- gaseous InMe3(NHMe2), name: (dimethylamine)trimethylindium: ωB97M-V without VV10//ωB97X-D3(BJ) dipole moment μ 4.04 D
- gaseous IrMe(CO)4, name: tetracarbonyl(methyl)iridium: ωB97M-V without VV10//ωB97X-D3(BJ) dipole moment μ 0.53 D
- gaseous Si(NHMe), name: (methylamido)silicon: ωB97M-V without VV10//ωB97X-D3(BJ) dipole moment μ 2.12 D
- gaseous Pb(NMe2)4: PBE0-D3(BJ) μ 0.02 D, HOMO energy, E_HOMO -5.75 eV, calculated E_LUMO − E_HOMO 4.30 eV, ZPE 853.0 kJ mol⁻¹, standard entropy S° at 298 K 606 J/(mol K), ω of the strongest IR band (harmonic) 2951 cm-1